Computed values

Co₂SiO₄ (space group Fd-3m) by AM05 -> DOS near E_F (about ±0.4 eV) 0.575 states/eV per atom, degree of spin polarisation around E_F -97.06 %, maximum site-projected spin moment 2.570 Bohr magnetons [experiment: Co2SiO4 (orthorhombic, Pnma): ordered moment 3.3 μB (for Co, 4.2 K)]